Calculated properties

r2SCAN+U run on ZnNiVO9P2 (space group Pnma) finished: formation energy = -2.23 eV/atom
r²SCAN run on Zr2RhAs (space group P21/m) finished: formation energy = -1.04 eV/atom
r2SCAN+rVV10 run on K6OTe2 (space group P-3m1) finished: formation energy = -1.24 eV/atom
r²SCAN run on FrCuF4 (space group P4/mbm) finished: formation energy = -2.16 eV/atom